We ran DFT (PBE) on the (11$\bar{2}$0) face of TiMoN$_{2}$ [P6$_{3}$/mmc, #194] (5.7 Å film) and found that its vacuum work function is 3.53 eV. When the (110) surface of SnSi2 [I4/mmm] (4.7 Å film) is calculated with PW91+SOC, the vacuum work function is 4.24 eV. We ran optB86b-vdW on a Sb-for-Te substitution (6-fold site) in a sheet of Bi$_{2}$Te$_{3}$ (1 in 21) and found that its vacuum work function is 5.43 eV. When the (100) face of Si$_{3}$CGe$_{2}$ [I$\bar{4}$m2, #119] (7.2 Å film) is calculated with DFT (PBEsol), the vacuum work function is 4.73 eV. We ran DFT (PBEsol) on the (100) face of SrPd$_{2}$Ge$_{2}$ [I4/mmm, #139] (6.5 Å film) and found that its vacuum work function is 3.70 eV. When the (100) face of ordered Ga$_{0.2}$Al$_{0.8}$Sb [Imm2, #44] (6.5 Å film) is calculated with DFT (PBEsol) (remark: doubtful), the vacuum work function is 4.85 eV. We ran BLYP on the (110) surface of L10 FePd [P4/mmm] (9.4 Å film) and found that its vacuum work function is 4.03 eV. We ran DFT (LDA) on the (010) surface of SnGe [Imm2] (14.4 Å film, hydrogen-capped) and found that its vacuum work function is 4.09 eV. We ran rVV10 on a (010) film of Ca2PdCd (about 8 Å thick (on the ordered crystal's own axes), with Ba for the outermost Ca) and found that its vacuum work function is 2.74 eV. When the (10$\bar{1}$0) face of AuCu$_{3}$Sn$_{4}$ [P$\bar{3}$m1, #164] (7.2 Å film) is calculated with DFT (PBEsol), the vacuum work function is 4.28 eV. When the (110) face of Ta$_{2}$NbIr [Fm$\bar{3}$m, #225] (9.0 Å film) is calculated with DFT (LDA), the vacuum work function is 4.88 eV. We ran WC on the (111) face of AuCu3-type ScIn$_{3}$ (5.1 Å film) and found that its vacuum work function is 3.57 eV. We ran rSCAN on a two-dimensional crystal of SnCuS$_{2}$ [P4mm, #99] (3 layers) (remark: doubtful) and found that its vacuum work function is 4.42 eV. We ran DFT (PBEsol) on a two-dimensional crystal of ZrSnSe$_{3}$S (remark: doubtful) and found that its vacuum work function is 5.85 eV. When the (11$\bar{2}$0) face of ordered PbS$_{0.5}$Te$_{0.5}$ [R$\bar{3}$m, #166] (6.5 Å film) is calculated with WC, the vacuum work function is 4.33 eV. When the (11$\bar{2}$0) face of TiNbAlC [P$\bar{6}$m2, #187] (7.6 Å film) is calculated with DFT (PBEsol), the vacuum work function is 3.49 eV.